Computed values

Within r2SCAN+D3(BJ), a sheet of PdSe6I2 in P-1 (4 layers) is found to have an electron effective mass of 2.63 m_e.
Sc substituting for Ti in L12 TiIr3 in Pm-3m (1 in 8) was studied in DFT (PBEsol), where its electronic DOS in a window of about ±0.4 eV centered on the Fermi energy equals 0.760 states/eV per atom.